r²SCAN+rVV10 gives LaTe3S (No. 129) an E_compound − E_competing phases of 31 meV atom⁻¹ and a density of states at the Fermi level of 0.28 per eV per atom.
r²SCANh gives Rb4NaLu3Ta2O12 (No. 4) an E_compound − E_competing phases of 35 meV atom⁻¹.